Computed values

Q: What does r2SCAN+rVV10 give for an Ag-for-Al substitution (AgAl) in Al$_2$SbAs in P$\bar{4}$m2, No. 115 (chemically ordered alloy) (remark: the spin is unsure)?
A: The unpaired-electron count n$_{unp}$ at a net charge of 0 is 0.0, the unpaired-electron count n$_{unp}$ at a net charge of -1 is 1, the unpaired-electron count n$_{unp}$ at a net charge of -2 is 0.0 and the local magnetic moment on the Ag atom in charge state -1, within its PAW sphere is 0.09 μB.

Task: estimate the r²SCAN result for Se on O's site in HfSiO4 in I41/amd.
Answer: unpaired-electron count n$_{unp}$ at a net charge of +6 0.0, unpaired-electron count n$_{unp}$ at a net charge of +5 1, unpaired-electron count n$_{unp}$ at a net charge of +4 0.0, unpaired-electron count n$_{unp}$ at a net charge of +1 1, unpaired-electron count n$_{unp}$ at a net charge of 0 0.0 and unpaired-electron count n$_{unp}$ at a net charge of -2 0.0